First-principles data

Formula, System, Functional, Remark, Result
amorphous SiO2 (densified), "reaction Si-O + H2 → Si-H + H-O of one molecule with one Si-O bond, site selected for a low-lying product state, Si–O distance 1.65 Å, first shell of 4 O for the attacked Si and 2 Si for the leaving O, Si–O–Si = 124°", PBE0-D3(BJ) on r2SCAN+rVV10 geometries, the glass is a bond-switching model, computed Γ-point band gap of the cell before the molecule is introduced 8.19 eV; computed E_g(Γ) of the cell in the reactant complex 8.24 eV; computed electronic gap of the cell at k = 0 in the transition state (TS) 7.73 eV; computed Γ-point band gap of the product supercell 7.91 eV
sphalerite (ZnS), "complex formed by a H interstitial and Ag at the Zn position, charge 0, C3v symmetry, local vibrational mode: the 3rd highest of 4, mostly of atoms other than the defect's H, 2-fold degenerate, in a phonon gap", r2SCAN, "its lab check passed, but had no case like this", "mode frequency (harmonic) 260 cm-1; harmonic vibrational frequency (64-site supercell, single k-point) 262 cm-1; wavenumber ν̃ in the harmonic approximation for ²H on the defect's H site 252 cm-1"